Calculated properties

CCSD(T)//ωB97X-D3(BJ) predicts that the reaction Sr(O2CH)(g) + e⁻ → Sr⁺(g) + O2CH(g) + 2e⁻ (remark: not checked against measurements) has a minimum energy thermochemically required for the reaction at 0 K of 10.48 eV.
B2GP-PLYP-D3(BJ)//ωB97X-D3(BJ) predicts that gaseous Co(O)H2 (name: dihydridooxocobalt) (remark: not checked against measurements; the double hybrid and the other functionals disagree; spin-contaminated; a species has a lower, rearranged form; the neutral has a lower form) has an adiabatic ionization energy (rearranged cation) of 3.13 eV and a vertical electron affinity of 3.32 eV.
TASK predicts that H_i near the a-HfO2/a-Al2O3 interface (4.6 Å into the amorphous Al2O3 from interface 2, bonded to 1 O at charge +1, bonded to 2 Al at charge -1) (remark: one site in one model; a metastable level in HSE06; the same calculation in HSE06 missed its lab check) has a +1/0 CTL referenced to the VBM of amorphous HfO2 of 4.86 eV and a 0/-1 CTL referenced to the VBM of amorphous HfO2 of 1.60 eV.
HSE06 (partly with r2SCAN force constants) + T-matrix and Boltzmann transport predicts that a substitutional oxygen impurity at the carbon site in 4H-silicon carbide (4H polytype, hexagonal (h) C site, charge +2, no free-carrier scattering, 1e20 defects/cm³, 300 K, relaxation-time approximation) (remark: the same calculation in r2SCAN missed its lab check on dopants that give free carriers; the defect's scattering is probably a little low) has a phonon frequency at 50% thermal conductivity accumulation of 3.3 THz and a MFP below which phonons contribute 50% of the lattice thermal conductivity of 1000 nm.
DFT-r2SCAN predicts that amorphous InGaZnO4 (cooled at 270 K/ps) (remark: a learned potential made the glass) has a mean bond length between In and O of 2.177 Å, a mean bond length between Ga and O of 1.888 Å, a mean bond length between Zn and O of 2.009 Å, an In coordination number (average) of 5.46, a Ga coordination number (average) of 4.31 and a Zn coordination number (average) of 4.17.
HSE06-D3(BJ)//r2SCAN+rVV10 gives the reaction Ru(cymene)(chd) → Ru(cymene)* + chd (Ru(cymene)(chd) = (1,3-cyclohexadiene)(p-cymene)ruthenium) on amorphous HfO2 surface with an OH density of 6.7 nm⁻² (1.19 nm² cell) (remark: not checked against measurements; one patch of a glass that a learned potential made) a reaction energy to the adsorbed products, relative to the separated reactants of 1.17 eV, an E(separated products) − E(separated reactants) of 1.76 eV, an energy of the separated products relative to the separated reactants, with surface annealing of 1.37 eV and a desorption energy of the gaseous by-product of 0.58 eV.
a collision-limit estimate on CCSD(T)//PBE0-D3(BJ) gives the gas-phase reaction GeMe(OMe)3 → Ge(OMe)3 + Me (remark: not checked against measurements) a log10 of the upper limit to the high-pressure-limit rate constant (s⁻¹) at 200 °C of -20.1, a log10 of the upper limit to the high-pressure-limit rate constant (s⁻¹) at 300 °C of -13.5 and a log10 of the upper limit to the high-pressure-limit rate constant (s⁻¹) at 400 °C of -8.8.
RPBE//rev-vdW-DF2 gives the Br-transfer step from adsorbed CH3Br to the Mo(110) surface, CH3Br* → CH3* + Br* (remark: not checked against measurements) a reaction energy with each species adsorbed separately of -2.13 eV.
transition-state theory on ωB97M-V//r2SCAN+rVV10 with a CCSD(T) cluster correction predicts that the reaction O-Si(OEt)3* + H2O → O-Si(OH)(OEt)2* + EtOH (co-reactant's ligand exchange; following O-H* + Si(OEt)4 → O-Si(OEt)3* + EtOH; the grafted Si is bonded to one O of the surface) on amorphous SiO2 surface with an OH density of 4.1 nm⁻² (1.45 nm² cell) (remark: r2SCAN+rVV10 missed its lab check on barriers; a higher saddle may lie on the way; a lower path may exist; one patch of a glass that a learned potential made) has a common logarithm of the rate constant in s⁻¹ for the adsorbed reactant to cross the barrier at 300 °C of 0.8 and a common logarithm of the rate constant in s⁻¹ for the adsorbed reactant to cross the barrier at 400 °C of 2.3.
ωB97M-V/C-PCM//B3LYP-D4 predicts that Si–Si oxidation by HO2⁻(aq) in silicon modeled as the Si(SiH3)2(OH)-SiH3 cluster (4 further explicit waters, etchant at 1 mol/L, multistep oxidation) (remark: this method missed its lab check) has a Gibbs energy change ΔG for forming the prereaction complex from the separated reactants at 25 °C of -21.1 kJ mol⁻¹, a Gibbs free energy of the first transition state (Si-O bond formation) relative to the separated reactants at 25 °C of 9.7 kJ mol⁻¹, a relative Gibbs energy of the intermediate adduct (25 °C, separated reactants taken as zero) of -12.3 kJ mol⁻¹, a Gibbs energy at 25 °C of the second activated complex (formation of Si–O, scission of Si–Si and O–O, transfer of hydrogen) taking the separated reactants as zero of 14.0 kJ mol⁻¹ and a free energy of the product complex with respect to the isolated reactants at 25 °C of -539.7 kJ mol⁻¹.
DFT-r2SCAN predicts that 12.5 cat.% Ce-doped tetragonal HfO2 (P42/nmc), dopants filling adjacent cation planes in turn normal to the polar-phase b axis (stress-free, Hf28Ce4O64 cell) (remark: not checked against measurements; the tetragonal cell is distorted, and is tetragonal only on average; the atoms moved further after the cell was relaxed, which leaves some stress) has a smallest pseudocubic lattice constant of 5.109 Å, an intermediate pseudocubic lattice parameter of 5.114 Å and a longest pseudocubic lattice parameter of 5.237 Å.
r2SCAN+rVV10 gives a surface N atom (bonded to H and Si, and to C of the adsorbate; 0.5 Å below the adsorbate-free surface's top heavy atom) beside reacted 3-hexyne (inserted into a surface Si-N bond) on amorphous Si3N4 surface with 4.3 NH2 and 4.3 NH groups per nm² (coverage 0.86 per nm²) (remark: one small patch, and a learned potential made the glass; the surface is metastable, as it has a lower form; other products may be lower) a N–H bond length of 1.01 Å, a N–Si bond length of 1.74 Å and a N(surface)-C(adsorbate) bond distance of 1.38 Å.
RPBE//rev-vdW-DF2 gives the Langmuir–Hinshelwood step H2* + Br* → HBr* + H* on Al-terminated Al3Ti(110) (remark: DFT didn't follow the whole path) an activation energy relative to the separately adsorbed reactants of 1.47 eV.
r2SCAN-D4//ωB97X-D3(BJ) predicts that gaseous SiHBr2I (name: dibromoiodosilane) (remark: this method's mean absolute error is over its lab check's limit) has a vertical ionization energy of 9.58 eV.
HSE06 on r2SCAN geometries predicts that an In atom (bonded to 6 O; 3.98 Å from the defect) at an O vacancy holding one H (charge +1; as H on metal; the missing O was bonded to 2 In and 2 Zn; nearest metals Zn at 2.0 Å, In at 2.2 Å, In at 2.2 Å, Zn at 2.5 Å and Zn at 3.5 Å) in amorphous oxide with a metal composition of In:Ga:Zn = 2:1:1 (remark: such values missed their lab check, which had only other elements; a learned potential made the glass) has a C_Q (e²qQ/h) of ¹¹⁵In of 213 MHz.
r2SCAN+rVV10 predicts that wurtzite GaN with substitutional Be on 18.8% of cations, charge-compensated by N vacancies on 6.25% of the N sublattice (stress-free, one quasi-random Ga39Be9N45 cell, uniform polarization reversal through the layered hexagonal structure) has a cell volume per cation at the saddle point of 21.10 Å^3, a ratio of lattice constants c/a at the transition state of 1.390 and a calculated bandgap (at the transition state) of 1.35 eV.